Computed values

[DFT-r2SCAN] YAl3N4 (Cm), Re on Al's site, an ordered alloy, on the 2a site with 4 N neighbours at a mean 1.96 Å: QTAIM charge of the Re atom with the defect in the +4 charge state = 2.28 e, QTAIM charge of the Re atom with the defect in the +3 charge state = 2.03 e, QTAIM charge of the Re atom with the defect in the +2 charge state = 1.78 e, QTAIM charge of the Re atom with the defect in the +1 charge state = 1.48 e, QTAIM charge of the Re atom with the defect in the 0 charge state = 1.06 e, QTAIM charge of the Re atom with the defect in the -1 charge state = 0.69 e